First-principles data

Q: What does rev-vdW-DF2//r2SCAN+rVV10 give for the etch step *ZrF2 + HF(g) → *ZrF2-F + H (on 1 O) (HF splitting its H-F bond) on fluorinated monoclinic ZrO2(001), with 7.5 bridging F per nm² (surface unit cell of 1.07 nm²) (remark: not checked against measurements)?
A: The energy of reaction, separated reactants to product is -1.31 eV.

Q: What does HSE06 on r2SCAN+rVV10 geometries give for hexagonal 2H-WS2 (P63/mmc) with S sites 2.08% occupied by N (7.7×10²⁰ dopants/cm³) (bulk layered host at its undoped r2SCAN+rVV10 lattice constants, regularly spaced neutral dopants, without spin-orbit effects) (remark: not checked against measurements; its carriers are neither clearly free nor bound; the valence band edge is ill-defined)?
A: The doping shift ΔEv of the lowest-energy component of the split VB edge is -0.725 eV, the lowest-sublevel spectral weight of the split valence band edge Ev is 16 %, the energy of the second-lowest VBM-derived level in the doped crystal relative to the undoped VBM is 0.260 eV and the share of the valence-band-edge spectral weight in the second-lowest split level is 81 %.

Q: What does r2SCAN+rVV10//rev-vdW-DF2 give for the bond scission of adsorbed CCH2CH2C that gives CCH2CHC* and H* on iridium (211) (remark: the same calculation in rev-vdW-DF2 missed its lab check)?
A: The energy barrier for the surface reaction from the adsorbed initial state is 0.89 eV.

Task: estimate the ωB97M-V//ωB97X-D3(BJ) result for dissociative electron attachment to gas-phase AlCl2(OH) producing AlCl2⁻ and OH (remark: not checked against measurements).
Answer: thermodynamic threshold energy at 0 K 3.03 eV

Task: estimate the r2SCAN+rVV10 result for the reaction Ga(CH3)3(g) → Ga(CH3)2* + CH3* (dissociative adsorption) at the two atoms of one dimer (bare Ge and bare Ge) on otherwise H-saturated Si(001)(2×1) (surface cell area 2.36 nm²) (remark: not checked against measurements).
Answer: E_ads before reaction (negative = bound) -0.69 eV and product energy referenced to the separated reactants -2.31 eV

Q: What does r2SCAN ΔSCF on r2SCAN+rVV10 geometries give for a C atom (bonded to H and 2 C) of intact adsorbed hexafluoroacetylacetone (enol) on Mo(110) with half a monolayer of O adsorbed at three-fold hollows in a (2×1) pattern (adsorbate coverage of 0.89 per nm²) (remark: its lab check passed, but had no case like this; at best metastable, as a reacted form is lower)?
A: The C 1s XPS peak position on a Fermi-referenced binding-energy scale calibrated with one measured line is 284.24 eV.

Q: What does r2SCAN give for monoclinic (P21/c) HfO2 with Al on 6.25% and Sc on 6.25% of cation sites and compensating vacancies on 3.12% of O sites (zero stress, one Hf28Al2Sc2O62 special quasirandom structure (SQS)) (remark: not checked against measurements)?
A: The ε∞ (mean) is 4.42.

Task: estimate the r2SCAN result for the 13 O atoms (those within 4 Å of the defect) at an O vacancy (charge +2; the missing O was bonded to 4 Zn; nearest metals Zn at 2.2 Å, Zn at 2.3 Å, Zn at 2.5 Å, Zn at 2.6 Å and Zn at 2.7 Å) in In-Ga-Zn oxide (amorphous, 1:3:6 metal atomic ratio) (remark: not checked against measurements; a learned potential made the glass; without the cell's charged background, about 0.2 eV higher per unit of positive charge).
Answer: mean O 1s ΔBE (initial state, same atoms, defective minus defect-free) 0.32 eV